First-principles data

1. K4SnO4 (P-1): r²SCAN elastic shear modulus 16 GPa, Young's modulus E 41 GPa
2. Ce3In4Ge (I4/mcm, tetragonal), (211) facet: r²SCAN (remark: on (211), N next to Ce, H to Ce and In) NH3 dissociation barrier relative to the adsorbed molecule at the r2SCAN level 0.80 eV, r2SCAN transition-state energy for NH3 dissociation -0.202 eV
3. LiSrN (P42/mmc), interstitial H: the study of a defect in HSE06 (with r2SCAN+rVV10's lattice and size correction) H⁺ interstitial formation energy at the valence band edge with respect to gas-phase H2 (HSE06 hybrid functional) -0.75 eV
4. NaZnGe (Imm2, orthorhombic), (011) facet: r²SCAN surface energy 0.46 J/m²
5. Cu2S (P4_32_12, tetragonal): HSE06 computed energy gap 1.78 eV [experimental value: Cu2S (P21/c): band gap 1.2 eV (p-type)]
6. Nb2MoCr (Immm, orthorhombic): r²SCAN bulk elastic modulus 145 GPa
7. CdAlSbTe (Pmm2, orthorhombic), spin-unpolarized: r2SCAN+rVV10 enthalpy of formation -0.36 eV atom⁻¹
8. NaV4O8 (Cm, monoclinic): HSE06 computed energy gap 1.70 eV